{"formula": "ordered Hf0.5Zr0.5O2", "sg": "Pc, #7", "case": "Hf(Zr)[0] center, 24-atom cell", "xc": "r2SCAN+rVV10", "calculated widest gap in the density of states around EF [eV]": 4.396, "calculated energy gap between occupied and unoccupied states [eV]": 4.396}
{"formula": "ordered Zr0.5Ti0.5Si", "sg": "Pmc21, #26", "xc": "PET-OMat-S (machine-learned potential)", "modulus of rigidity (Hill average) [GPa]": 87.78, "isotropic Young's modulus in the Voigt–Reuss–Hill (VRH) scheme [GPa]": 217.9}
{"formula": "N3Ti2Zr (001)", "sg": "Immm, #71", "case": "13.8 Å film", "xc": "LDA", "electronic density of states near the Fermi level (within about 0.2 eV) [states/eV per atom]": 0.384}
{"formula": "CdHg3Pb2Se2Te4", "sg": "Cm, #8", "xc": "r2SCAN", "V/N [Å3/atom]": 33.8}
{"formula": "Ir2GaPb", "sg": "P-6m2", "xc": "PET-OMat-S (machine-learned potential)", "V/N [Å3/atom]": 19.3}
{"formula": "AsGa3Sb2", "sg": "P3m1, #156", "case": "Ge(As) center, 1 in 4", "xc": "PBE", "a-axis length [Å]": 4.283, "c lattice constant [Å]": 10.54, "doped-site bond distance d_avg, averaged over the 4 nearest neighbours [Å]": 2.506, "relative change in mean atomic volume [%]": -0.177}
{"formula": "rock-salt aluminium nitride (110)", "case": "5.7 Å film", "xc": "PBEsol", "⟨dNN⟩ [Å]": 1.909, "geometric slab thickness excluding atomic radii [Å]": 4.226, "minimum atomic pair distance r_min [Å]": 1.907}
{"formula": "ZrSnS2Se2", "sg": "P2/m", "case": "P substituting for Se, 1 in 8", "xc": "PBE+D3(BJ)", "remark": "doubtful", "electronic density of states near the Fermi level (within about 0.4 eV) [states/eV per atom]": 0.239}
{"formula": "metallic silver (11-20)", "sg": "R-3m, #166", "case": "5.7 Å film", "xc": "EAM (force field)", "γ_surf [J/m^2]": 1.07, "observed": "Ag (Fm-3m): mean surface energy 1.14 J/m² (crystal-vapor)"}
{"formula": "Ga2S2Te", "sg": "I41md, #109", "case": "Hg(Ga) center, 1 in 12", "xc": "SevenNet-l3i5+D3(BJ) (machine-learned potential)", "ΔE_sub [eV]": 1.38}
{"formula": "ZrTa3Si2", "sg": "Pmc21", "case": "neutral Ta vacancy (next to 4 Si, 7 Ta and 4 Zr), 24-atom cell", "xc": "PBE", "mean outward NN displacement Δr around the defect [Å]": -0.001, "greatest distance moved by any host atom [Å]": 0.124}
{"formula": "EuP2Zn2 (11-20)", "sg": "P-3m1, #164", "case": "6.0 Å film", "xc": "PBEsol", "γ_surf [J/m^2]": 0.94}
{"formula": "GaRu3 (100)", "sg": "I4/mmm, #139", "case": "5.6 Å film", "xc": "LDA", "E_vac − EF [eV]": 5.13}
{"formula": "ordered Cd0.5Zn0.5S (11-20)", "sg": "R3m, #160", "case": "5.9 Å film", "xc": "LDA", "γ_surf [J/m^2]": 0.54}
{"formula": "ordered In0.5Ga0.5N", "sg": "Cm, #8", "case": "Ge(Ga) center (site 2 of 3), 1 in 9", "xc": "r2SCAN+D3(BJ)-ATM", "ΔE_sub [eV]": 1.49}
{"formula": "ordered NiGe0.5Si0.5", "sg": "Pmc21, #26", "xc": "PBE", "electronic density of states near the Fermi level (within about 0.2 eV) [states/eV per atom]": 0.301}